Calculated properties

When InGa2Al3N6 [Cm] (-2.4% biaxial strain in the (010) plane) is calculated with PBE, the maximum first-shell bond length around gallium is 2.012 Å and the lattice strain Δd/d0 of the (010) planes is 1.711 %.